Computed values

Hf2WV2Se10 (P-3m1) / r2SCAN+rVV10 / formation energy -0.97 eV per atom
Sr3ZnTaNbO9 (P3m1) / HSE06 hybrid DFT / formation energy -2.91 eV per atom
MgAg2SnSe4 (I-42m) / r2SCAN meta-GGA / formation energy -0.58 eV per atom
Mg2SnZn2Te5 (I-4m2) / revTPSS (remark: doubtful: it includes the strain energy of another functional's geometry) / formation energy -0.47 eV per atom
IrNi2Sn (P4/mmm) / PET-OMat-S (machine-learned potential) / formation energy -0.11 eV per atom
Ga6AlP6Sb (R3m) / r2SCAN meta-GGA / formation energy -0.47 eV per atom
NaCaSbCl6 (P312) / HSE06 hybrid DFT / formation energy -1.65 eV per atom
YPtPO (P4/nmm) / GGA-PBEsol / formation energy -1.94 eV per atom